[HSE] TaIrCu intermetallic [No. 44]: mean density of states in a window of roughly ±0.2 eV centred on E_F = 0.392 states/eV per atom, average band velocity magnitude at E_F = 6.169 10⁵ m/s
[HSE] MgZrIrAl intermetallic [No. 216]: volume per atom = 16.4 A^3/atom
[r²SCAN] As3Ga2In2Sb [No. 38] (remark: without LO-TO splitting): highest optical phonon frequency at Γ = 233 cm⁻¹
[rVV10] MgHfZnGa intermetallic [No. 47]: volume per atom = 18.0 A^3/atom